crystal & space group & case & functional & remark & distance from Mg to Si (the nearest Si among the neighbors of Mg and of its starting site) [Å] & stretching force constant between Mg and Si (the nearest Si among the neighbors of Mg and of its starting site) [eV/Å²] & distance from Mg to Si (the 2nd to 4th nearest Si among the neighbors of Mg and of its starting site) [Å] & stretching force constant between Mg and Si (the 2nd to 4th nearest Si among the neighbors of Mg and of its starting site) [eV/Å²] \\
\hline
4H-silicon carbide & P6$_{3}$mc, #186 & substitutional Mg on the C site, Mg_C(k) center in the 4H lattice, relaxed off-site configuration, q = +2, spin state 2S = 2 & HSE06 & its small supercell probably lowers the symmetry; from a small supercell, whose images affect the defect strongly & 2.26 & 12.1 & 2.42 & 8.0 \\